Task: estimate the r²SCAN+D3(BJ) result for W replacing Sn in α-PbO2-type stannic oxide (1-in-8 replacement) (remark: doubtful: differences from other cells or methods may come from unequal k-meshes, smearings or other settings).
Answer: maximum site-projected spin moment 0.994 μ_B

Task: estimate the r²SCAN+D3(BJ) result for Mn2CoO6 (P-31m).
Answer: maximum site-projected spin moment 2.683 μ_B

Task: estimate the TPSS result for Bi replacing S (site 3 of 3) in wurtz-stannite AgCd2GaS4 (1-in-16 replacement) (remark: doubtful: differences from other cells or methods may come from unequal k-meshes, smearings or other settings).
Answer: maximum site-projected spin moment 0.299 μ_B

Task: estimate the PBEsol+U result for UCrO4 (P2_1/c).
Answer: maximum site-projected spin moment 2.706 μ_B

Q: What does mBEEF give for Ba8BO15 (Cm)?
A: The maximum site-projected spin moment is 0.177 μ_B.

Q: What does LDA give for a neutral W vacancy defect (site 3 of 4) in W2Se3Te (P3m1) (supercell size: 36 atoms)?
A: The maximum site-projected spin moment is 0.000 μ_B.

Task: estimate the PBEsol result for the (10-11) surface of Nd2O2S (neodymium oxysulfide) (P-3m1) (6.0 Å thick film).
Answer: maximum site-projected spin moment 2.850 μ_B

Task: estimate the HSE06 result for the (10-10) surface of LiTl2TiCl6 (R-3) (4.0 Å film).
Answer: maximum site-projected spin moment 0.840 μ_B

Task: estimate the PBEsol result for P replacing O in B8 barium monoxide (1-in-24 replacement) (remark: doubtful: two programs disagree under PBEsol).
Answer: maximum site-projected spin moment 0.547 μ_B

Task: estimate the MGGAC result for Te replacing I in Sr2H2BrI (P4mm) (1-in-8 replacement) (remark: doubtful: differences from other cells or methods may come from unequal k-meshes, smearings or other settings).
Answer: maximum site-projected spin moment 0.412 μ_B

Q: What does PBEsol give for the (001) surface of NiTa2O6 (P42/mnm) (13.5 Å film)?
A: The maximum site-projected spin moment is 1.552 μ_B.

Task: estimate the PBEsol result for Ba4Ca2FeRuSe12 (C2/m).
Answer: maximum site-projected spin moment 2.940 μ_B